Computed values

Crystal  Symmetry  Functional  Bulk modulus B_0 [GPa]
V8NiPd3 intermetallic  C2/m  PBEsol  213
Ba3MoO6 (barium molybdenum oxide)  C2/m  SevenNet-l3i5 (machine-learned potential)  87
CaGa2S2Te2  C2  HSE06  30
Sc2Co2RuIr intermetallic  C2/m  PBEsol  196